Simulation summary

compound	space group	system	functional	remark	isotropic ²⁷Al HFCC [MHz]	²⁷Al anisotropic hyperfine constant b (A∥ = a + 2b) [MHz]
corundum (alumina)	-	(N<sub>O</sub> + C<sub>Al</sub>) complex, charge -1, spin 1/2, about C1 symmetry, nucleus: Al with 5 O at 1.87 to 1.99 Å and 1 N at 2.01 Å, 2.87 Å from the atom with the most spin	PBEsol on HSE06 geometries	this charge is never the stable one; the isotropic part lacks core polarization	44.0	3.22
aluminum nitride	-	(V<sub>N</sub> + C<sub>N</sub>) complex, charge +1, spin 1/2, about Cs symmetry, nucleus: Al with 3 N at 1.84 to 1.90 Å, 3.42 Å from the atom with the most spin	PBEsol on HSE06 geometries	the isotropic part lacks core polarization	53.9	7.58
C	Fd-3m	Al on C's site, charge +1, spin 1, about C3v symmetry, nucleus: Al with 4 C at 1.76 to 1.81 Å, part of the defect, 1.81 Å from the atom with the most spin	PBEsol on HSE06 geometries	probably depends on the cell's size; the isotropic part lacks core polarization	-10.3	-8.34
silicon	-	(N<sub>Si</sub> + Al<sub>Si</sub>) complex, charge -1, spin 1/2, about Cs symmetry, nucleus: Al with 1 N at 1.95 Å and 3 Si at 2.45 to 2.50 Å, part of the defect, 3.67 Å from the atom with the most spin	PBEsol on HSE06 geometries	the isotropic part lacks core polarization	-3.31	0.95